trigonal Cd₄Te₃S (112̄0) surface (P3m1) / r²SCAN / surface energy 0.21 J/m²
La4IrO7 (C2/m), (20-3) surface / r²SCAN / surface energy 0.89 J/m²
FeNiSb6 (Pn-3), (110) surface, no spin / r²SCAN / surface energy 0.91 J/m²
SrAcGaTiO6 (P21/m), (11-2) surface / r²SCAN / surface energy 1.30 J/m²
1T-MoS₂ (011̄2) surface / r2SCAN+rVV10 (remark: perhaps lowered by a distortion) / surface energy 0.27 J/m²
hexagonal Zr₂V₃Al (202̄1) surface (P6₃/mmc) / r²SCAN / surface energy 1.95 J/m²
trigonal Li₅Ag₄Sb₃ (21̄1̄2) surface (P31m) / r²SCAN (remark: perhaps lowered by a distortion) / surface energy 0.58 J/m²
TaW2B (I41/amd), (110) surface / r²SCAN / surface energy 3.46 J/m²
tetragonal GeSi₂O₆ (116) surface (P4₃2₁2) / r²SCAN / surface energy 1.73 J/m²
MgAl2GeN4 (Pmn21), (210) surface / r²SCAN / surface energy 2.15 J/m²
elpasolite-type K₂LiFeF₆ (110) surface / r²SCAN / surface energy 0.49 J/m²
tetragonal ZnMn₄N₅ (310) surface (I4/m) / r²SCAN / surface energy 0.91 J/m²